## cobalt sulfarsenide in P2₁3
r²SCAN results
average atomic basin volume of cobalt from Bader analysis: 10.3 Å³
average atomic basin volume of arsenic from Bader analysis: 16.1 Å³
average atomic basin volume of sulfur from Bader analysis: 16.6 Å³

## C₃₀H₂₂Cl₂CuN₂O₁₂ in P1̄
r2SCAN+rVV10 results
E_f: -0.14 eV/atom